Calculated properties

[HSE06 hybrid DFT] monoclinic Ga₂AlSi₃P₃ in Cm: mean distance from Al to its 4 nearest neighbours = 2.381 Å, mean distance from Ga to its 4 nearest neighbours = 2.380 Å
[GGA-PBEsol] 2H-Ag, substitutional Sb impurity (SbAg), 5.56% Sb-doped: density of states within about 0.4 eV of the Fermi level = 0.281 states/eV per atom
[r2SCAN+D3(BJ)] InAl3N4 in Pm, neutral N vacancy (site 3 of 8), 32-atom cell, from the pure elements (remark: doubtful: it includes the strain energy of another functional's geometry): formation energy = 4.09 eV
[SevenNet-l3i5 (machine-learned potential)] Cu2CdIn2Se5 in Cm: formation energy = -0.47 eV per atom
[HSE06 hybrid DFT] cubic Pd₃Sb₂S₂ in I2₁3, neutral B at an interstitial site (Bᵢ), pure-element reservoirs, 28-atom supercell (remark: doubtful: it includes the strain energy of another functional's geometry): formation energy = 1.81 eV
[HISS+SOC] cubic HfCdF₆ in Fm-3m: theoretical smallest direct gap = 9.560 eV
[r2SCAN meta-GGA] Li, (0001) film, t ≈ 15 Å, outermost Li atoms replaced with Ag: work function = 3.89 eV
[GGA-PBEsol] double perovskite YBa₂SbO₆, Ti substitutional on Y (TiY), on 1 of 4 sublattice sites: substitution energy = 2.64 eV